Calculated properties

In7GaSe8 in P3m1, neutral In vacancy (site 7 of 7), 48-atom cell | r2SCAN+D3(BJ) (remark: doubtful) | total magnetic moment per cell: 0.333 μ_B | maximum site-projected spin moment: 0.023 μ_B
tetragonal HfV$_{2}$WO$_{10}$ in P4, neutral vanadium vacancy, supercell size: 28 atoms | PBEsol | total magnetic moment per cell: 1 μ_B | maximum site-projected spin moment: 0.150 μ_B